First-principles data

Calculations on SnNiDy (Pnma) with r2SCAN yield a phonon-limited resistivity at 300 K along the best direction in r2SCAN of 26.66 μΩ cm.
With r2SCAN, we obtain for ordered Cu2Te2.5Se0.5 (Pmmn) a net moment of 0.00 μB per atom.
Calculations on AlGe2Si2As (P3m1) with r²SCAN+rVV10 yield an energy of formation of -0.14 eV per atom.
With r2SCAN, we obtain for ordered Cs0.5Na0.5Fe2As2 (P4/mmm) an energy of formation of -0.32 eV per atom.
With HSE06, we obtain for Ga5Se6 (P-3) a net moment of 0.00 μB per atom.
With r2SCAN, we obtain for CuBe2BS4 (I-42m) (remark: without LO-TO splitting) a top optical phonon of 664 cm⁻¹.
With r2SCAN, we obtain for Sr2Na2N(0001) surface (P-3m1) a work function of 2.60 eV.
With HSE06, we obtain for ordered Cd0.5Zn0.5As0.5P0.5 (P2_12_12_1) a computed least direct gap of 1.26 eV.
With HSE06, we obtain for Si3P2 (C2/m) a volume of 22.8 Å³ per atom.
With r²SCAN+U with independent particles and r²SCAN+U's gap, we obtain for CuDyO3 (Pnma) a spread of the onset of absorption between polarisations of 0.07 eV, an electronic permittivity by independent particles of 11.18, an absorption coefficient at 589 nm of 49.22 per μm and a limiting solar efficiency of a film 30 nm thick of 23.6 %.
With r²SCAN+rVV10, we obtain for Ir2GeTe(021) surface (Pmc2_1) a surface energy of 1.06 J/m².
With r2SCAN, we obtain for Cs4GaAlBi4 (Pnma) (temperature: 300) a lattice thermal conductivity in its best direction at 300 K by the Boltzmann equation in r2SCAN of 0.38 W/(m K), a mean lattice thermal conductivity with one isotope of each element at 300 K by the Boltzmann equation in r2SCAN of 0.29 W/(m K), a share of the heat-carrying phonons' scattering that is by four-phonon collisions at 300 K by the Boltzmann equation in r2SCAN of 12.3 %, a free path beyond which half of the heat is carried at 300 K by the Boltzmann equation in r2SCAN of 18.0 nm, a lattice thermal conductivity along a at 300 K by the Boltzmann equation in r2SCAN of 0.22 W/(m K) and a lattice thermal conductivity along b at 300 K by the Boltzmann equation in r2SCAN of 0.26 W/(m K).
Calculations on LiHfZrRh2CuSn2 (R3m) (temperature: 300, mass of: Hf, mass: 91.2) with Boltzmann equation in r²SCAN+rVV10, with Hf's mass set to 91.2 yield a mean lattice thermal conductivity at 300 K by the Boltzmann equation in r2SCAN, with one element's mass changed of 2.22 W/(m K), a lattice thermal conductivity in its best direction at 300 K by the Boltzmann equation in r2SCAN, with one element's mass changed of 2.35 W/(m K), a lattice thermal conductivity in its worst direction at 300 K by the Boltzmann equation in r2SCAN, with one element's mass changed of 2.15 W/(m K), a ratio of the best direction's lattice thermal conductivity to the worst's at 300 K by the Boltzmann equation in r2SCAN, with one element's mass changed of 1.09, a mean lattice thermal conductivity with one isotope of each element at 300 K by the Boltzmann equation in r2SCAN, with one element's mass changed of 2.23 W/(m K) and a mean width of the phonons, as a share of their frequency, at 300 K by the Boltzmann equation in r2SCAN, with one element's mass changed of 2.88 %.
With r2SCAN, we obtain for the (021) surface of NiNbVO6 (C2/m) a surface energy of 0.80 J/m².
Calculations on Hg2As3P (C2) with r2SCAN yield a volume of 25.4 Å³ per atom.
With an optimally tuned hybrid (PBE-based, with a spin-orbit correction), we obtain for chalcopyrite cadmium germanium diphosphide (I-42d) a computed excess of the least direct gap over the band gap, by the optimally tuned hybrid of 0.00 eV.